Within OFR2, the (010) surface of NbW3Mo (Fmm2) (9.0 Å film) is found to have a near-Fermi-level density of states (DOS, window half-width ≈ 0.2 eV) of 0.800 states/eV per atom.
Pd2SrSb (Pnma, No. 62) was studied in GGA-PBEsol, where its compression modulus equals 84 GPa.
Within HSE06+D3(BJ), the neutral H interstitial (H_i) in PtSn2TiS8 (P2/m, No. 10) (24-atom simulation cell) is found to have a near-Fermi-level density of states (DOS, window half-width ≈ 0.4 eV) of 0.089 states/eV per atom.
Within r²SCAN, Ca incorporated on the Sr sublattice (CaSr) in Ag2SrBaTe2F2 (P4mm, No. 99) (site fraction 1/4) is found to have a lattice parameter along the a axis of 4.416 Å, a lattice parameter c of 9.730 Å, an average bond length at the dopant site (4 nearest neighbors) of 2.363 Å and a change in cell volume per atom of -0.891 %.
Within HSE, Ta3W3Mo (R3m) is found to have a near-Fermi-level density of states (DOS, window half-width ≈ 0.2 eV) of 0.552 states/eV per atom.
Within GGA-PBEsol, Sn2InNi5 (Cmmm, No. 65) is found to have a calculated energy band gap of 0.00 eV.
Ag8Al7Sn (C2/m) (close pair) was studied in r²SCAN, where its minimum distance between the two tin atoms equals 3.020 Å.
Within r²SCAN, Hg2Zn3SeS2Te2 (Cm) is found to have an atomic volume of 26.1 Å³ per atom.